Calculated properties

r²SCAN on r²SCAN+rVV10 geometries predicts that a freestanding ZrO2 membrane with (111) faces and 8 cation layers, derived from the polar oIII polymorph (Pca2_1) (polar axis along c, 4 O per surface replaced by 2 F each, per 46 Å² cell) (remark: not checked against measurements; includes the effect of the field from its faces' net charge) has an excess energy per surface area (mean of both faces, relative to the crystal and free HF and H2O at 0 K) of -1.021 J/m², an energy relative to the bulk monoclinic (P21/c) phase and free HF and H2O at 0 K of -132.4 meV per cation and an energy change from the bare film (per O replaced by 2 F, taking up HF and giving off H2O, negative if favorable) of -1.752 eV.

LDA on r²SCAN+rVV10 geometries gives a freestanding HfO2 membrane with (111) faces and 5 cation layers, derived from the polar oIII polymorph (Pca2_1) (polarization along c, 2 OH⁻ adsorbed on the positive surface and 2 H⁺ on the negative surface per 45 Å² cell) (remark: not checked against measurements; includes the effect of the field from its faces' net charge) an excess energy per surface area (mean of both faces, relative to the crystal and free H2O at 0 K) of 0.836 J/m², an energy relative to the bulk monoclinic (P21/c) phase and free H2O at 0 K of 282.9 meV per cation and an energy change from the bare film (per pair of charges put on the faces, taking up H2O, negative if favorable) of -2.336 eV.